Calculated properties

compound	case	theory	remark	stable charge state q at EF = EV (Si₀.₇₅Ge₀.₂₅) [e]	stable charge state at the CBM of Si₀.₇₅Ge₀.₂₅ [e]
N on Si's site near the interface of pseudomorphic Si0.75Ge0.25 on Si(001)	3.7 Å into the Si from interface 1, at a site bonded to 4 Si	HISS	one site in one model; shallow levels aren't counted	1	-1